DFT results

1. Cs2AuAlI6 (P4/mmm): PET-OMAD-S (machine-learned potential) C44 7.26 GPa